Computed values

## ilmenite TiMgO3, Cu_Ti center, 1 of 14 replaced
DFT-HSE06 results
calculated largest gap near E_F: 2.238 eV
calculated E_LUMO − E_HOMO: 1.114 eV
net spin magnetisation per cell: 1 μ_B
highest spin magnetic moment among all atomic sites: 0.505 μ_B
measured: undoped TiMgO3 (R-3): band gap 3.7 eV (298 K)